Simulation summary

compound  symmetry  theory  atomic volume [Å3/atom]
MgZr2Pt9  P4/mmm  DFT (r2SCAN)  15.9
Li₄H₁₆As₃PC₄O₁₂  P1, no. 1  r²SCAN+D3(BJ)  10.2
YRu₂BP  Cmcm, no. 63  DFT (r2SCAN)  15.0
Hg₄SeSTe₂  I4̄, no. 82  DFT (PBEsol)  30.7